Calculated properties

| Compound | Space group | System | Functional | Remark | Result |
|---|---|---|---|---|---|
| Ga4In3P6As | R3m | biaxially strained by +3% in the (0001) plane | GGA-PBEsol | without LO-TO splitting | maximum zone-center phonon frequency (no LO-TO splitting) 362 cm-1 |
| Sn2CSi5 | Cmm2 | - | MS0 | - | ΔE_f 0.41 eV atom⁻¹ |